Simulation summary

[PBEsol ΔSCF on r²SCAN+rVV10 geometries] non-crystalline Al2O3 carrying 7.2 fluorine atoms per nm² of surface, surface Al atom (bonded to F and 4 O, and to F of the adsorbate; 3.3 Å below the adsorbate-free surface's top heavy atom) beside intact adsorbed BF3, coverage = 0.90/nm2 (remark: its lab check passed, but had no case like this; one small patch, and a learned potential made the glass; the surface is metastable, as it has a lower form; its calibration, in a metal, may not carry over; a bond of the surface opens): Al 2p3/2 core-level binding energy (CLBE, from the surface's pre-adsorption vacuum level, aligned to one measured peak) = 81.24 eV
[r²SCAN ΔSCF on r²SCAN+rVV10 geometries] clean RuAl(110) surface, surface Al atom (bonded to 6 Ru and 3 Al, and to F of the adsorbate; level with the adsorbate-free surface's top heavy atom) beside reacted MoF6 (split into F5Mo (on Al and Ru) and F (on Al and Ru)), coverage = 1.00/nm2 (remark: its lab check passed, but had no case like this; its calibration, in a metal, may not carry over; other products may be lower): Al 2p3/2 core-level binding energy relative to E_F (calibrated against one experimental peak) = 72.28 eV
[PBEsol ΔSCF on r²SCAN+rVV10 geometries] bare AlN(10-10), surface Al atom (bonded to 3 N, and to O of the adsorbate; 0.1 Å below the adsorbate-free surface's top heavy atom) beside intact adsorbed H2O2, coverage 1.08 per nm² (remark: its lab check passed, but had no case like this; its calibration, in a metal, may not carry over; at best metastable, as a reacted form is lower): Al 2p3/2 core-level binding energy (CLBE, from the surface's pre-adsorption vacuum level, aligned to one measured peak) = 78.02 eV
[PBEsol ΔSCF on r²SCAN+rVV10 geometries] bare NiAl(110), surface Al atom (bonded to 6 Ni and 4 Al, and to W of the adsorbate; 0.1 Å above the adsorbate-free surface's top heavy atom) beside reacted W(CO)6 (split into C5O5W (on Al and Ni) and CO (on Ni)), coverage 1.08 per nm² (remark: its lab check passed, but had no case like this; its calibration, in a metal, may not carry over; other products may be lower): Al 2p3/2 core-level binding energy relative to E_F (calibrated against one experimental peak) = 72.46 eV